{"compound": "tetragonal CdPdAu6", "space_group": "I4/mmm", "method": "DFT-r2SCAN", "remark": "without LO-TO splitting", "highest zone-center phonon [cm⁻¹]": 155}
{"compound": "trigonal HfTi2VN4", "space_group": "P3m1", "method": "MACE-MPA-0 (machine-learned potential)", "formation energy [eV per atom]": -1.52}
{"compound": "tetragonal Zr2N2S", "space_group": "I4/mmm", "method": "DFT-PBEsol", "remark": "without LO-TO splitting", "highest zone-center phonon [cm⁻¹]": 625}
{"compound": "In2AlNSb2", "space_group": "P3m1", "method": "BLYP", "density of states within about 0.2 eV of the Fermi level [states/eV per atom]": 0.198}
{"compound": "trigonal BaSrAu2P2", "space_group": "P-3m1", "system": "on the lattice of BaSrAg2P2", "method": "DFT-PBEsol", "lowest optical phonon at the zone centre (negative if imaginary) [cm⁻¹]": 58.21}
{"compound": "orthorhombic In4AlPAs4", "space_group": "Imm2", "system": "at 4.5 GPa", "method": "CHGNet 0.3.0 (machine-learned potential)", "volume [Å³ per atom]": 25.5}
{"compound": "La4O4TeS", "space_group": "Cmmm", "system": "-0.8% biaxial strain in the (100) plane", "method": "DFT-r2SCAN", "static dielectric constant": 35.1}
{"compound": "monoclinic CaThBr6", "space_group": "C2/m", "method": "HSE06+D3(BJ)", "computed smallest direct gap [eV]": 4.949}
{"compound": "orthorhombic PbSi3CGe3", "space_group": "Amm2", "system": "+0.75% biaxial strain in the (010) plane", "method": "DFT-r2SCAN", "longest distance from Si to its first shell of neighbours [Å]": 2.148, "strain normal to the (010) plane [%]": -0.622}
{"compound": "rhombohedral Mg2Cd2HgTe5", "space_group": "R3m", "system": "-2.4% biaxial strain in the (0001) plane", "method": "DFT-PBEsol", "volume [Å³ per atom]": 33.0}
{"compound": "SrIrZn", "space_group": "Imma", "method": "DFT-PBEsol", "remark": "without LO-TO splitting", "highest zone-center phonon [cm⁻¹]": 196}
{"compound": "monoclinic SbTe3Se2", "space_group": "Pm", "method": "DFT-PBEsol", "remark": "doubtful: the cell and its end members may not have kept one structure", "energy of mixing from SbTe5 and SbSe5 in the P2/m structure [meV/atom]": -26.01}